Simulation summary

| Formula | Symmetry | System | Functional | Remark | Proportion of the equilibrium particle surface occupied by the dominant facet type [%] |
|---|---|---|---|---|---|
| ordered Ga0.5Al0.5Bi | I-42d | face: (1 1 6) | r2SCAN+rVV10 | 69% if the elements aren't told apart | 54 |